Computed values

| formula | symmetry | method | result | experimental value |
|---|---|---|---|---|
| hexagonal barium monosulfide | P63/mmc | HSE06 | calculated direct band gap 3.16 eV | BaS (phase not stated): smallest direct gap = 3.94 eV (2 K, at X) |
| hexagonal B2As4O9 | P63 | HSE06 | calculated direct band gap 4.77 eV | - |
| orthorhombic K2InSb2 | Pnma | r²SCAN+rVV10 | calculated direct band gap 1.31 eV | - |
| monoclinic Ta3O7F | P2/m | r²SCAN+rVV10 | calculated direct band gap 3.60 eV | - |
| alpha-gallium sesquioxide | R-3c | HSE06 | calculated direct band gap 4.89 eV; mass density 6.47 g/cm3; energy relative to competing phases 28 meV per atom | smallest direct gap = 5.3 eV (α (corundum)), density = 6.4762 g/cm³ (α (corundum), 297 K, X-ray density) |
| orthorhombic strontium diazide | Fddd | HSE06 | calculated direct band gap 5.00 eV | - |
| LiZnP | F-43m | HSE06 | calculated direct band gap 2.58 eV | - |
| RbBiNb2O7 | Pmc21 | HSE06 | calculated direct band gap 4.15 eV; calculated band-gap energy (incl. SOC) 3.96 eV; mass density 5.88 g/cm3; energy relative to competing phases 4 meV per atom | - |
| orthorhombic Cs3CuGe4 | Pmmn | HSE06 | calculated direct band gap 1.58 eV | - |
| hexagonal AcInN2 | P63/mmc | HSE06 | calculated direct band gap 1.16 eV | - |
| tetragonal NaZnP | P4/nmm | HSE06 | calculated direct band gap 1.80 eV | - |
| trigonal Ga4SeS3 | P3m1 | HSE06 | calculated direct band gap 2.24 eV | - |
| orthorhombic Bi2MoO6 | Aea2 | HSE06 | calculated direct band gap 3.21 eV | - |
| orthorhombic K2BaMgAs2 | Pmc21 | HSE06 | calculated direct band gap 1.14 eV | - |
| trigonal Mg2GePCl5 | P3m1 | HSE06 | calculated direct band gap 3.49 eV | - |
| monoclinic NaCa2SiN3 | C2/m | r2SCAN | calculated direct band gap 3.01 eV | - |
| Na3LuTiO5 | C2 | HSE06 | calculated direct band gap 5.03 eV; mass density 5.16 g/cm3 | - |
| trigonal Ba3P6O6N8 | P-3 | HSE06 | calculated direct band gap 6.10 eV; mass density 4.42 g/cm3; energy relative to competing phases -57 meV per atom | - |
| orthorhombic AlSI | Pca21 | HSE06 | calculated direct band gap 4.18 eV | - |
| alpha-NaFeO2-type SrHfN2 | R-3m | HSE06 | calculated direct band gap 1.83 eV | - |
| rhombohedral Ba2SrWO6 | R-3 | r²SCAN+rVV10 | calculated direct band gap 3.46 eV | - |
| Na4OI2 | I4/mmm | r2SCAN | calculated direct band gap 3.01 eV | - |
| Rb6Zn2O5 | C2/m | HSE06 | calculated direct band gap 2.98 eV | - |
| tetragonal RbMgSb | P4/nmm | HSE06 | calculated direct band gap 1.70 eV | - |